Simulation summary

Q: What does MS-B86bl give for the orthorhombic Au2Al(001) surface [Pnma] (13.3 Å film)?
A: The work function Φ is 4.7 eV.

Q: What does BEEF-vdW give for the tetragonal ZrAu2(100) surface [I4/mmm] (3.5 Å film)?
A: The work function Φ is 4.9 eV.

Task: estimate the DFT-r2SCAN result for the tetragonal VCo4Al5(101) surface [P4/mmm] (11.0 Å film) (remark: doubtful).
Answer: work function Φ 4.2 eV

Q: What does DFT (LDA) give for the tetragonal Ti2TaNi2Al5(100) surface [P4/mbm] (17.2 Å film)?
A: The work function Φ is 3.9 eV.

Q: What does DFT-HSE06 give for a (11-20) film of V2AlC (about 7 Å thick (on the ordered crystal's own axes), with Si for the outermost Al)?
A: The work function Φ is 3.7 eV.

Task: estimate the BEEF-vdW result for the (10-10) surface of ZrNi2Si [P63/mmc] (6.8 Å film).
Answer: work function Φ 4.0 eV

Q: What does GAM give for the tetragonal Mg2ZnN2(100) surface [I4/mmm] (6.3 Å film)?
A: The work function Φ is 3.0 eV.

Q: What does r2SCAN+D3(BJ)-ATM give for the (110) surface of MgSc3Ru2 [P4/mmm] (9.1 Å film)?
A: The work function Φ is 3.9 eV.